SnSiGe2O8 in P-1 by DFT (PBE) → mass per unit volume 5.834 g/cc, mean NN distance 1.861 angstrom, a-axis length 4.525 angstrom, unit-cell parameter b 5.361 angstrom, c 5.363 angstrom, Sn–neighbour distance averaged over the 6 closest atoms 2.051 angstrom
trigonal Sn₃TiO₈ in #156 by DFT (r2SCAN) → mass per unit volume 2.660 g/cc, mean NN distance 1.865 angstrom, a-axis length 6.175 angstrom, c 10.06 angstrom, Sn–neighbour distance averaged over the 4 closest atoms 1.917 angstrom